DFT results

HSE06 predicts that PbHfBr6 [C2/m] has a calculated energy band gap of 3.7 eV.
r²SCAN shifted to the HSE06 gap predicts that InPuO4 [Cmmm] has a calculated absorption threshold measured from the band-gap energy of 0.23 eV, an E_onset (direct absorption, α = 10/μm) of 3.20 eV, an α_dir(589 nm) of 0.00 per μm and an ideal solar cell efficiency for a 0.5 μm thick absorber with direct absorption only of 9.9 %.
r²SCAN shifted to the HSE06 gap predicts that Li2EuGeS4 [I-42m] has a calculated absorption threshold measured from the band-gap energy of 0.10 eV, an E_onset (direct absorption, α = 10/μm) of 3.01 eV, an α_dir(589 nm) of 0.00 per μm and an ideal solar cell efficiency for a 0.5 μm thick absorber with direct absorption only of 16.2 %.
r²SCAN+rVV10 predicts that Cs2Sn2Te2Se [C2/m] has a calculated lowest direct bandgap including spin-orbit interaction of 0.61 eV.
r2SCAN gives TlNbF6 [Fm-3m] an average volume per atom of 26 Å^3/atom.
r2SCAN gives K4OF2 [Pbam] a conduction-band effective mass of 0.53 m_0.
HSE06 predicts that Tl2Sn2S3 [C2/c] has a calculated minimum direct band gap of 1.37 eV, a calculated band gap with SOC of 1.01 eV and a calculated lowest direct bandgap including spin-orbit interaction of 1.31 eV.
r2SCAN gives Ca3Au2 [P4/mbm] an imaginary part of the interband dielectric function at 0.5 eV of 62, an imaginary part of the interband dielectric function at 0.75 eV of 46, an imaginary part of the interband dielectric function at 1 eV of 35, an imaginary part of the interband dielectric function at 1.25 eV of 29, an imaginary part of the interband dielectric function at 1.5 eV of 19 and an imaginary part of the interband dielectric function at 2 eV of 9.1.